trigonal Hf2Zr2CN3 (space group P3m1, trigonal); r2SCAN meta-GGA; phonon resistivity ρ_ph perpendicular to c at T = 300 K: 35.48 μΩ cm; ρ_ph(300 K) along c: 15.92 μΩ cm; electron-phonon coupling parameter: 0.516; electronic mean free path ℓ at 300 K: 6.512 nm
triclinic Li2AcAlTeSe2S (space group P1, triclinic); PBE0; calculated bandgap energy: 3.5 eV
SiGa (space group Amm2); GGA-PBEsol; DOS within ~0.2 eV of E_F: 0.416 states/eV per atom
tetragonal Sr2GeO4 (strontium orthogermanate) (space group I4/mmm, tetragonal), under biaxial strain of +1.5% in the (001) plane, other dimensions fixed; r2SCAN meta-GGA; energy difference ΔE with respect to the unstrained lattice: 4.692 meV per atom; half-trace of the in-plane stress tensor (compression negative): 4.093 GPa
monoclinic LaAg3Zn (space group Cm, monoclinic); PET-OMat-S (machine-learned potential); Hill-averaged shear modulus G_H: 13.47 GPa; VRH-averaged elastic modulus E: 37.75 GPa; Poisson's ratio (Hill): 0.402; polycrystalline P-wave velocity: 3.192 km s⁻¹; transverse elastic wave velocity in the polycrystal: 1.294 km s⁻¹; Debye temperature derived from elastic moduli: 156.1 K
trigonal TiNb5Al2C4 (space group P3m1, trigonal); r2SCAN meta-GGA; DOS within ~0.4 eV of E_F: 0.304 states/eV per atom
tetragonal InSe (indium(II) selenide) (space group I4/mcm, tetragonal); N12; highest Gamma-point phonon wavenumber of the calculated cell: 227.8 cm⁻¹
tetragonal Ti2RhPt (space group P4/mmm, tetragonal); PBEsol+DMFT; largest screened d-shell local moment in the paramagnetic phase: 0.251 μB; largest equal-time local magnetic moment of any d shell: 1.607 μB; quasiparticle mass renormalisation: 1.246